First-principles data

monoclinic Li2Sc2STe3 (C2)
functional: GGA-PBEsol
theoretical electronic band gap: 1.62 eV